Calculated properties

H2 on H/Rh(111) at an H precoverage of 7.9 atoms/nm², slab cell with a surface area of 1.01 nm² by optB88-vdW//rev-vdW-DF2 (remark: the same calculation in rev-vdW-DF2 missed its lab check on clean surfaces) -> adsorption energy ΔE_ads (exothermic negative) -0.31 eV
LiRhAl2 (Fm-3m) by RPBE (remark: not checked against measurements) -> spin-summed Fermi surface area 35.7 Å⁻², average Fermi velocity 8.65 ×10⁵ m/s, electronic density of states at the Fermi energy, N(E_F) 0.378 states/(eV atom)
amorphous SiO2 with 4.1 OH per 100 Å² of surface, reaction O-H* + Ru(EtCp)2 → O-Ru(EtCp)* + EtCpH (Ru(EtCp)2 = bis(ethylcyclopentadienyl)ruthenium) at a full inhibitor layer of butanoic acid (bound by nPrCOOH + OH* → C4H7O2* + H2O; 3.4 per nm²), less one molecule per cell,, in-plane cell area 1.45 nm² by r²SCAN+rVV10 (remark: not checked against measurements; one patch of a glass that a learned potential made; the separated products may be too high; the slab has a lower form) -> reaction energy from the separated reactants to the separated products 1.66 eV
reaction MoF3Cl3(g) + e⁻ → MoF3Cl2⁺(g) + Cl(g) + 2e⁻ by B2GP-PLYP-D3(BJ)//ωB97X-D3(BJ) (remark: not checked against measurements) -> thermodynamic energy threshold E_thr at 0 K 11.19 eV
a-InGaZnO (In:Ga:Zn = 1:4:1), O atom (bonded to 4 Ga; 2.84 Å from the defect) at interstitial H (charge -1; as a hydroxyl; nearest metals Ga at 2.6 Å, In at 2.7 Å, In at 2.8 Å, In at 2.9 Å and Zn at 2.9 Å) by HSE06 on r²SCAN geometries (remark: such values missed their lab check; a learned potential made the glass; metals trap two of the electrons, and in HSE06 such forms are almost never as stable as charge +1; includes a lasting rearrangement of the glass) -> nuclear quadrupole coupling constant C_Q of ¹⁷O 4.24 MHz
isolated Mn atom on defective free-standing ML 1T-HfS2 (one V_S, upper S sublayer) by r²SCAN+rVV10 (remark: not checked against measurements) -> activation energy for passing through the sheet from above, starting from the landing site 2.17 eV, through-sheet diffusion barrier from below, starting at the landing site 2.25 eV
gas-phase dissociation GaH2(NEtMe) → GaH2 + NEtMe by r²SCAN-D4//ωB97X-D3(BJ) (remark: not checked against measurements) -> bond dissociation energy D_0 3.18 eV
aqueous complexation of [Si(C3H3O4)(OH)3] by C3H4O4 to produce [Si(C3H2O4)(C3H3O4)(OH)(H2O)2], ligand, in any protonation state: malonate by ωB97M-V/C-PCM//B3LYP-D4 with no outer waters (remark: not checked against measurements, and ωB97M-V/SMD's mean absolute error on binding constants is 8.1 log units) -> log K at 25 °C -10.9
NiAl (Pm-3m), zirconium substitutional on aluminum by GGA-PBEsol (remark: not checked against measurements) -> ΔE_f relative to the most stable Zr site (Ni-rich limit set by E_f = 0 for a native defect) 0.00 eV, ΔE_f relative to the most stable Zr site (Al-rich limit set by E_f = 0 for a native defect) 0.00 eV, relative formation energy of Zr (most stable site = 0) at chemical potentials midway between the two limits 0.00 eV
reaction Ru(EtCp)(dmpd)* → Ru(cyclo[C(CHCH3)CHCHCHCH])(dmpd)* + H* on Ru(10-11), dmpd: 2,4-dimethylpentadienyl by RPBE//rev-vdW-DF2 (remark: this method puts whole depositions too far uphill; close to its periodic image, so may depend on the cell's size) -> surface reaction energy ΔE, each adsorbate in its own cell -1.83 eV
substitutional fluorine impurity (F_O) in amorphous In-Ga-Zn-O of composition In:Ga:Zn = 2:1:1, parent site O, CN = 3: Ga 1.87 Å, In 2.10 Å, In 2.25 Å, Fermi level: CBM, references: ½F2, ½O2 by HSE06 (relaxed in HSE06) (remark: a learned potential made the glass; not checked against measurements; one site in one model) -> defect formation energy, q = +1 -1.11 eV, defect formation energy, q = -1 0.73 eV
the aqueous cleavage of the Si-N bond of Si(NH2)2F-NH2 (a cluster model of silicon nitride) by F⁻, 3 further explicit waters, etchant at 1 mol/L, associative path by PBE0-D3(BJ)/SMD//B3LYP-D4 (remark: this method missed its lab check) -> Gibbs energy change ΔG for forming the prereaction complex from the separated reactants at 25 °C 30.8 kJ/mol, relative Gibbs energy of TS1 (Si-O formation, 25 °C, separated reactants taken as zero) 66.4 kJ/mol, ΔG of the first intermediate (adduct) vs. separated reactants at 25 °C 51.9 kJ/mol, G(TS2, 2 H transfers) − G(separated reactants) at 25 °C 64.1 kJ/mol, Gibbs free energy change from the separated reactants to the second intermediate, an adduct, at 25 °C -8.0 kJ/mol, Gibbs free energy of the third intermediate (adduct) relative to the separated reactants at 25 °C -3.3 kJ/mol
fluorinated wurtzite ZnO(0001) (5.6 bridging F/nm²) after adsorption of 3.7 HF/nm², 1.08 nm² slab cell by r²SCAN+rVV10 (remark: a rebuilt layer, which a real surface needn't reach; the polar slab has an unscreened field) -> average Bader atomic charge before the modification, for lifted surface O bonded to 1 of the added H -1.28 e, mean Bader charge after the modification, lifted surface O bonded to 1 H of the added atoms -1.23 e, mean d(O–Zn) of intact back bonds before modification (lifted surface O bearing 1 added H) 1.969 Å, avg. O–Zn backbond length, post-modification (intact bonds only, raised surface O with 1 added H attached) 2.052 Å
the gas-phase dissociation SiCpF3⁻ → SiCpF2⁻ (rearranged) + F by ωB97M-V//ωB97X-D3(BJ) (remark: not checked against measurements; the ion is at best metastable) -> 0 K dissociation energy 4.30 eV
LuZnSn2 (P4/nmm), r2SCAN-relaxed structure by r²SCAN + spin-orbit coupling -> product of bulk resistivity and electron mean free path for current along a, with constant mean free path 13.6 ×10⁻¹⁶ Ω m², product of bulk resistivity and electron mean free path for current along c, with constant mean free path 20.3 ×10⁻¹⁶ Ω m², ratio λ/⟨σ⟩ of mean free path to direction-averaged conductivity (constant λ) 15.2 ×10⁻¹⁶ Ω m²
Si (001) (2×1 phase, H-capped elsewhere), band of the Ge-H stretch of GeH bonded to Ge and two Si (one mode per cell) at the reacting site after the step H2O(g) → OH* + H* (at the two atoms of one dimer (bare Ge and bare Ge)), 2.4 nm² per periodic cell by r²SCAN+rVV10 (remark: the product may have lower forms) -> harmonic vibrational wavenumber ν̃ 2074 1/cm, anharmonic wavenumber ν̃_anh (Morse approximation) 1993 1/cm, harmonic frequency with H replaced by D 1476 1/cm
gaseous IrCp(CO)(CNMe)⁺, doublet, cation of: carbonyl(cyclopentadienyl)(methyl isocyanide)iridium by ωB97X-D3(BJ) -> integrated spin density on the CO ligand (Hirshfeld partitioning) 0.10, Hirshfeld spin population on the methyl isocyanide ligand 0.08
polar orthorhombic (Pca21) HfO2 with Lu on 12.5% of the cation sites and Ta on 12.5% of the cation sites, stress-free, one quasi-random Hf24Lu4Ta4O64 cell, uniform polarization reversal with oxygen crossing the cation planes, through Pbcm by LDA (remark: not checked against measurements) -> polarisation switching barrier 157.5 meV per formula unit, ΔE(reversed − initial), same dopant site occupancy -0.1 meV per formula unit, switched charge density along c divided by two (P_s) 67.1 μC/cm²
amorphous In-Ga oxide (In:Ga = 1:1), In atom (bonded to 6 O; 2.73 Å from the defect) at interstitial H (charge +1; as a hydroxyl; nearest metals In at 2.7 Å, In at 2.7 Å, In at 2.7 Å, Ga at 3.0 Å and In at 3.3 Å) by r²SCAN (remark: not checked against measurements; a learned potential made the glass; without the cell's charged background, about 0.2 eV higher per unit of positive charge; with the core hole its sign may differ) -> initial-state indium 1s core-electron binding energy minus its mean value in the film without defects 0.03 eV, ΔE_B(In 1s, initial state) with respect to the same site in the defect-free cell -0.19 eV
SiO2 on Si3N4 (model 2), N atom (bonded to 3 Si at 1.68 to 1.82 Å; 2.8 Å from the defect's centre; 6.6 Å into the amorphous Si3N4 from the interface) at an N dangling bond (backed by two Si) (charge -1; 5.1 Å into the amorphous Si3N4 from the interface) in a stack by HSE06 ΔSCF (remark: atoms' shifts narrowly missed their lab check; one small model of the interface) -> N 1s core-level shift relative to the same atom in the defect-free structure -0.90 eV
amorphous InGaZnO4, O atom (bonded to 2 In, 1 Ga and 1 Zn; 3.27 Å from the defect) at an O vacancy holding one H (charge +1; as H on metal; the missing O was bonded to 1 Ga and 3 Zn; nearest metals Zn at 1.8 Å, Zn at 1.9 Å, Zn at 2.6 Å, Ga at 3.0 Å and In at 3.4 Å) by r²SCAN (remark: such values missed their lab check; a learned potential made the glass) -> nuclear quadrupole coupling constant C_Q of ¹⁷O 2.83 MHz, EFG tensor asymmetry 0.37
C2H4 on fluorinated β-Ga2O3(010) (2.9 terminal F and 8.7 bridging F per nm²), non-dissociative adsorption, θ = 0.73 nm⁻² by ωB97M-V//r²SCAN+rVV10 (remark: not checked against measurements; the surface is metastable, as it has a lower form; a bond of the surface opens) -> adsorbate binding energy E_b (more negative = stronger binding) -0.78 eV
bcc Mo Σ5 (310)[001] symmetrical tilt grain boundary with Ti impurity, segregation site: most open Mo, boundary area per solute atom = 0.78 nm² by r²SCAN (remark: this method missed its lab check) -> segregation energy ΔE_seg from a bulk Mo substitutional site (negative if bound) 0.12 eV
Pt in place of one Ni atom 3.8 Å below the Ni-terminated δ-Ni2Si(100) surface, axes b < a < c by rev-vdW-DF2 (remark: this method missed its lab check on pure metals; the clean slab may be magnetic) -> energy to replace one nickel atom with platinum, using solid platinum and ferromagnetic solid nickel as reservoirs 0.06 eV
θ-Al2O3, missing aluminum atom, charge +1, spin 1, on the Al site with 4 O at a mean 1.77 Å, about C1 symmetry, nucleus: O with 3 Al at 1.76 to 1.84 Å, 7.72 Å from the atom with the most spin by HSE (remark: the state is in doubt) -> ¹⁷O Fermi contact term -2.98 MHz, ¹⁷O dipolar hyperfine coupling T (A∥ = a_iso + 2T) -1.98 MHz, eQV_zz/h at the ¹⁷O nucleus 4.13 MHz, asymmetry parameter of the electric-field-gradient (EFG) tensor 0.21, spin-up minus spin-down electron count in the atom's Voronoi cell 0.020 electrons, l = 0 projected spin population in the atom's PAW sphere 0.001 electrons
[In(C2H3N3)(OH)(H2O)4]²⁺ complex in water, octahedral, singlet, ligand bound by 1 ring N, protonated at ring N; ligand, in any protonation state: 1,2,3-triazole by ωB97M-V/SMD//B3LYP-D4 with no outer waters -> IAO-derived charge on the indium atom 1.63 e, intrinsic atomic orbital charge on the 1,2,3-triazole ligand 0.29 e, mean IAO charge of the aqua ligands 0.17 e, IAO charge on the hydroxide ligand -0.61 e, maximum hydrogen IAO charge 0.442 e
wurtzite GaN with Ca on 8.33% of the cation sites and Hf on 8.33% of the cation sites, (0001) film at +2% biaxial strain, one quasi-random Ga40Ca4Hf4N48 cell by r²SCAN (remark: not checked against measurements) -> piezoelectrically stiffened longitudinal sound velocity along the c axis 6.83 km/s
GaN (wurtzite), La content 16.7% of cation sites, unstressed, disorder represented by a single Ga40La8N48 quasirandom cell by HSE (remark: the same calculation in r2SCAN+rVV10 missed its lab check) -> ordinary component of the high-frequency dielectric tensor, E ⊥ c 5.73, high-frequency relative permittivity ε_∞ along c 5.80
gaseous MoS⁺, cation of: molybdenum monosulfide by ωB97M-V//ωB97X-D3(BJ) -> spin multiplicity of the lowest electronic state 4
(0001)-oriented WZ AlN between two shorted SrRuO3(001) electrodes terminated by RuO2 planes, 8 cation planes thick, cubic perovskite SrRuO3 strained to fit the film, single domain, at the interface that the polarization points toward by r²SCAN+rVV10 (remark: not checked against measurements; an electrode reconstructed; an interface reacted) -> d(outermost film cations–first electrode plane) 1.95 Å, interface-plane rumpling on the electrode side 1.38 Å, Bader charge per unit area of the electrode half nearer the interface -7.16 e/nm², mean QTAIM charge of the outermost N atoms in the film -2.35 e, height of the film's outermost N atom relative to its last cation plane -0.47 Å
the gas-phase dissociative electron attachment e⁻ + SnOBr → SnBr⁻ + O by CCSD(T)//ωB97X-D3(BJ) (remark: not checked against measurements) -> thermodynamic energy threshold E_thr at 0 K 1.89 eV
the reaction Al(CH3CH(CH2)CH3)2(EtCp)* → Al(CH3CH(CH2)CH3)(EtCp)* + CH3CH(CH2)CH3* on Al/Co-terminated CoAl(110) by optB88-vdW//rev-vdW-DF2 (remark: the same calculation in rev-vdW-DF2 missed its lab check; the program warned about an electronic state) -> E_TS − E_IS, with the adsorbed reactant as initial state 0.29 eV, apparent activation barrier, referenced to the gas-phase reactant -2.63 eV